First-principles data

compound  case  method  mean length of the C-Ru bonds to the surface [Å]  mean length of the O-Ru bonds to the surface [Å]  mean Bader charge of a molecule's largest adsorbed fragment [e]  change in the cell's dipole moment from the uninhibited surface (positive if its positive end points outward) [e Å]
bare (0001) face of ruthenium  inhibitor layer of 2,2,6,6-tetramethyl-3,5-heptanedione (enol) (bound by Hthd → C11H19O2* + ½ H2), 1.57 nm² cell, 0.6 molecules per nm²  r2SCAN+rVV10  2.30  2.17  -1.14  0.86